First-principles data

* Ga2(SeO4)3 (R-3): DFT-r2SCAN E_f -1.0 eV atom⁻¹; vs experimental value: Ga2(SeO4)3 (phase not stated): formation enthalpy = -472.8 kcal/mol (298 K)
* Mg2Zn5O7 (Cc, No. 9): DFT-HSE06 magnetic moment per atom 0.0 μ_B/atom
* BaCu2Te2 (Pnma, No. 62): DFT-r2SCAN crystal density 6.66 g cm⁻³, energy relative to the most stable decomposition products 27 meV atom⁻¹, crystal binding energy relative to isolated atoms 3.74 eV atom⁻¹
* Re7CN2 (P-6m2, No. 187): DFT-PBEsol E_f -0.1 eV atom⁻¹
* Ba3Ca2As2Te2 (R-3m): r2SCAN+rVV10 modulus of rigidity (G) 21 GPa, Young's modulus E 52 GPa
* Cd3Hf5O13 (R-3, No. 148): DFT-r2SCAN volume per atom 13 Å3/atom
* Ba7Hf4O13 (I4/mmm, No. 139): DFT-r2SCAN E_f -3.3 eV atom⁻¹
* Mn7Ni5Al4 (P-43m): DFT-r2SCAN modulus of rigidity (G) 43 GPa, Young's modulus E 117 GPa